Computed values

ordered IrIn0.2Ga0.8 [P4/mmm, #123] by r²SCAN => density of states within about 0.2 eV of the Fermi energy 0.250 states/eV per atom
Fe3Co2Ni7(001) slab [C2, #5], 6.0 Å film by r²SCAN => density of states within about 0.2 eV of the Fermi energy 0.843 states/eV per atom, largest local spin magnetic moment μ_spin 3.146 μB
Ta3WMo(110) slab [C2/m, #12], 8.6 Å film by HSE06 => density of states within about 0.2 eV of the Fermi energy 0.617 states/eV per atom
PdZn3 [I4/mmm], (100) surface, 5.5 Å film by HSE06 => density of states within about 0.2 eV of the Fermi energy 0.282 states/eV per atom
Hf2ZrIrAu2Al3 [Amm2, #38] by r²SCAN => density of states within about 0.2 eV of the Fermi energy 0.465 states/eV per atom
Y4AgZn(110) slab [P4/mmm, #123], 5.0 Å film by PBEsol => density of states within about 0.2 eV of the Fermi energy 1.313 states/eV per atom
Co3Ni2O8(100) slab [C2/m, #12], 13.3 Å film by vdW-DF => density of states within about 0.2 eV of the Fermi energy 0.611 states/eV per atom, spin polarization near the Fermi level 15.08 %, largest local spin magnetic moment μ_spin 1.164 μB
InAl2(11-20) slab [P-3m1, #164], 7.5 Å film by PBEsol (remark: doubtful) => density of states within about 0.2 eV of the Fermi energy 0.436 states/eV per atom
Ba6Pd2Zn [P-31m], (11-20) surface, 7.9 Å film by r²SCAN => density of states within about 0.2 eV of the Fermi energy 0.896 states/eV per atom
NiAs-type NbS(10-10) slab [P6_3/mmc, #194], 8.5 Å film by mBEEF => density of states within about 0.2 eV of the Fermi energy 0.529 states/eV per atom
AgCu3Ni2Sn2 [R-3m, #166] by LDA => density of states within about 0.2 eV of the Fermi energy 0.371 states/eV per atom
Ti5In2Bi [I4/mmm, #139] by HSE06 => density of states within about 0.2 eV of the Fermi energy 0.597 states/eV per atom
WCoGe(10-10) slab [P-62m, #189], 10.4 Å film by HSE12s (remark: doubtful: the cells may differ in a second way, such as a distortion that only some of them made, so their differences needn't come from the stated change) => density of states within about 0.2 eV of the Fermi energy 0.338 states/eV per atom, spin polarization near the Fermi level 8.23 %, largest local spin magnetic moment μ_spin 2.008 μB
In3AsSb2 [C2/m], (100) surface, 9.1 Å film by PBEsol => density of states within about 0.2 eV of the Fermi energy 0.418 states/eV per atom
ScAlGe [P4/nmm], (100) surface, 7.7 Å film by HSE06 => density of states within about 0.2 eV of the Fermi energy 0.450 states/eV per atom
Ru2ZnAl3(101) slab [P4/mmm, #123], 5.8 Å film by r²SCAN => density of states within about 0.2 eV of the Fermi energy 0.495 states/eV per atom
Zr5Mo(101) slab [P4/mmm, #123], 12.7 Å film by r²SCAN (remark: doubtful: the cells may differ in a second way, such as a distortion that only some of them made, so their differences needn't come from the stated change) => density of states within about 0.2 eV of the Fermi energy 1.174 states/eV per atom
Mg2La3Pt2AuIn [Amm2] by v2-sregTM => density of states within about 0.2 eV of the Fermi energy 0.704 states/eV per atom
D022 MoNi3 [I4/mmm], (100) surface, 3.5 Å film by HSE06 => density of states within about 0.2 eV of the Fermi energy 0.760 states/eV per atom
Tb2BiO2 [I4/mmm] by MS-B86bl => density of states within about 0.2 eV of the Fermi energy 1.910 states/eV per atom, spin polarization near the Fermi level -93.91 %, largest local spin magnetic moment μ_spin 5.786 μB
Ti3Ir2Zn3 [P-62m], (10-10) surface, 6.0 Å film by PBEsol => density of states within about 0.2 eV of the Fermi energy 0.843 states/eV per atom
RhCo2Ni [I4/mmm], (100) surface, 3.6 Å film by r²SCAN (remark: doubtful: two programs disagree under PBEsol) => density of states within about 0.2 eV of the Fermi energy 0.784 states/eV per atom
Hf2NiC [Cmcm, #63] by LDA => density of states within about 0.2 eV of the Fermi energy 0.440 states/eV per atom
TaPd3 [Pmmn, #59] by LDA => density of states within about 0.2 eV of the Fermi energy 0.531 states/eV per atom
Y2HfGa2 [P4/mbm, #127] by HSE06 (remark: doubtful) => density of states within about 0.2 eV of the Fermi energy 0.415 states/eV per atom
Cu3Ge [I4/mmm], (100) surface, 14.7 Å film by LDA (remark: doubtful) => density of states within about 0.2 eV of the Fermi energy 0.374 states/eV per atom
La4GeSb [P21/m], (001) surface, 8.6 Å film by LDA => density of states within about 0.2 eV of the Fermi energy 1.479 states/eV per atom
Y2ScAu(010) slab [Imm2, #44], 7.6 Å film by LDA => density of states within about 0.2 eV of the Fermi energy 1.806 states/eV per atom
InAu2Sb(11-20) slab [P-6m2, #187], 4.3 Å film by HSE06 (remark: doubtful) => density of states within about 0.2 eV of the Fermi energy 0.436 states/eV per atom
InCu3Au4Sn4(100) slab [C2/m, #12], 13.2 Å film by HSE06 => density of states within about 0.2 eV of the Fermi energy 0.296 states/eV per atom
Sr2PbO4-type Mn2GeO4(010) slab, 9.3 Å film by PBEsol (remark: not the ground state) => density of states within about 0.2 eV of the Fermi energy 0.200 states/eV per atom, spin polarization near the Fermi level 63.92 %
TiCrMnAl(110) slab [F-43m, #216], 4.2 Å film by rMS-RPBEl (remark: doubtful) => density of states within about 0.2 eV of the Fermi energy 0.696 states/eV per atom, spin polarization near the Fermi level -17.71 %, largest local spin magnetic moment μ_spin 3.298 μB